KGaH2 (Cmcm, No. 63)
functional: DFT-r2SCAN
magnetic moment per atom: 0.0 μB/atom

Cs3CuF5 (C2/c, No. 15)
functional: DFT-r2SCAN
remark: the magnetic order is undecided
largest local moment: 0.74 μB
magnetisation μ_0M: 0.05 T
energy by which FM order is favored over the best competing order: 0.0 meV per magnetic atom